Calculated properties

DFT (r2SCAN) gives Li2 Na1 Nb1 O12 Si4 (space group P21) a magnetic moment per atom of 0.00 μ_B/atom. r2SCAN+U predicts that Mn1 O7 P2 (space group P21) has a ρ of 3.19 g/cc and an energy relative to the most stable decomposition products of 10 meV atom⁻¹. As measured, Cu2S (phase not stated) has a thermal conductivity of 0.00418 W/(cm K) (293.2 K, electrical conductivity 370 S/cm). Boltzmann equation in r2SCAN predicts that copper(I) sulfide (space group P43212) (temperature: 300) has an average κ_L at 300 K (BTE, r2SCAN) of 1.09 W m⁻¹ K⁻¹, a lattice thermal conductivity along the least conductive direction at 300 K (BTE, r2SCAN) of 0.87 W m⁻¹ K⁻¹, a ratio of maximum to minimum directional lattice thermal conductivity at 300 K from the Boltzmann transport equation with the r2SCAN functional of 1.37, an average phonon linewidth-to-frequency ratio at 300 K from the Boltzmann transport equation with r2SCAN of 6.37 % and a coherence fraction κ_C/(κ_P + κ_C) at 300 K from r2SCAN BTE calculations of 20.95 %. DFT (r2SCAN) gives Ni15 Si1 Ti4 (space group P4/m) a K_0 of 219 GPa.